| Crystal | Case | Functional | Remark | Result |
|---|---|---|---|---|
| WOBr* → WBr* + O* on W(110) | - | optB88-vdW//rev-vdW-DF2 | this method puts whole depositions too far uphill | reaction energy relative to isolated adsorbed species, without coadsorbate interactions 0.12 eV |
| Y-doped t-ZrO$_{2}$ (P42/nmc) with 6.25% cation substitution, 1.56% charge-compensating and 1.56% uncompensated O vacancies per O site | fully relaxed, single Zr$_{30}$Y$_{2}$O$_{62}$ SQS | DFT-LDA | the same calculation in r2SCAN+rVV10 missed its lab check | ΔE relative to the polar Pca2_1 phase -28.5 meV per formula unit |
| CH$_{2}$C(O)O on the (211) surface of rhodium | - | optB88-vdW//rev-vdW-DF2 | the same calculation in rev-vdW-DF2 missed its lab check | formation energy relative to CH$_{4}$(g), H$_{2}$O(g) and H$_{2}$(g) 1.73 eV |
| InGaZnO$_{4}$ (amorphous, quench rate = 270 K/ps) | O atom (bonded to 1 In, 1 Ga and 2 Zn; 3.15 Å from the defect) at interstitial H (charge -1; as H on metal; nearest metals Ga at 1.6 Å, Ga at 2.0 Å, In at 2.6 Å, Zn at 3.5 Å and Zn at 3.5 Å) | HSE06 on r2SCAN geometries | such values missed their lab check; a learned potential made the glass; usually not the lowest form at this charge; the sign means little, as η is near 1 | electric quadrupole coupling constant C_Q of the O-17 nucleus -1.62 MHz |
| ABC-type thermal CoAl ALD on Al/Co-terminated CoAl(110) (A = Co(CH$_{2}$CHCH$_{2}$)(CO)$_{3}$, B = Al(N(CH$_{3}$)$_{2}$)3, C = H$_{2}$) | doses: 10 Pa for 2 s then 100 Pa for 10 s then 100 Pa for 10 s, with 5 s purges | a mean-field microkinetic model on rev-vdW-DF2 (worse than guessing on published processes) | this model missed its lab check; growth from the precursor alone may be false; the model has no sink for the precursor's carbon, so any that stays limits growth; unlimited, CVD-like growth from an endless supply of gas, with solid C favoured | net Al growth per cycle at 200 °C 2.3 atoms/nm²; net Co growth per cycle at 200 °C 2.2 atoms/nm² |
| N-terminated rock-salt TiN(111) / Al-terminated θ-CuAl2(110) junction | from bottom to top, interface supercell of 19:7 surface cells, strain no more than 1.4%, close-packed rows 10° off those of the crystal before | PBEsol + Landauer transport | the same calculation in r2SCAN missed its lab check on sharp joins of pure metals; an idealized interface; may not be converged; a layer is distorted or partly rebuilt; a lower structure may exist | ASR (area-specific resistance) 3.41 fΩ m²; mode-averaged reflection probability of electrons injected from the bottom TiN electrode 82.4 %; mean interface reflection probability for electrons from the upper CuAl$_{2}$ 75.3 %; Landauer conductance per unit area 0.2313 ×10¹⁵ S/m² |
| 2×1-reconstructed Si(100) slab with both atoms of every dimer singly Cl-terminated | C atom (in C6H10; bonded to 2 C, and to Cl of the surface) of reacted 3-hexyne (turned into C6H10Cl (with Cl from the slab, on Si)), adsorption density 0.85 nm⁻² | PBEsol ΔSCF on r2SCAN+rVV10 geometries | not checked against measurements; other products may be lower | core-level C 1s binding-energy shift (relative to C bonded to 2 C in gaseous hexyne) 0.81 eV |
| amorphous MoO$_{3}$ with 4.1 OH/nm² (model of the native oxide on Mo) | tetrakis(dimethylamido)hafnium adsorbed on a full inhibitor layer of acetic acid (bound by AcOH + OH* → C2H3O2* + H2O; 4.1 per nm²), surface cell area 1.46 nm² | HSE06-D3(BJ)//r2SCAN+rVV10 | not checked against measurements; a structure isn't fully relaxed; includes a rearrangement of the surface; one patch of a glass that a learned potential made; the reference layer relaxed to a lower form | molecular E$_{ads}$, negative for exothermic adsorption -1.63 eV |